trigonal MgN₃Ti₂ [No. 164] by r2SCAN, with independent particles => extinction coefficient k of the film at 248 nm 1.52, index of refraction of the film at 248 nm 2.79
monoclinic HPPtSe [No. 7] by r2SCAN with the gap of HSE06, with independent particles => extinction coefficient k of the film at 248 nm 1.99, index of refraction of the film at 248 nm 2.93
Ag2GaAlSe4 [I-4] by r2SCAN with the gap of HSE06, with independent particles => extinction coefficient k of the film at 248 nm 1.16, index of refraction of the film at 248 nm 2.89
InGaO2 [R-3m] by r2SCAN, with independent particles => extinction coefficient k of the film at 248 nm 1.06, index of refraction of the film at 248 nm 1.52